{"compound": "CsRb2BiF6", "space_group": "R3", "method": "DD-r2SCANH with spin-orbit coupling", "offset of the lowest direct gap above the band gap computed with DD-r²SCANH [eV]": 0.05}
{"compound": "beryllium carbonate (BeCO3)", "space_group": "I41/acd", "method": "DD-r2SCANH", "offset of the lowest direct gap above the band gap computed with DD-r²SCANH [eV]": 0.12}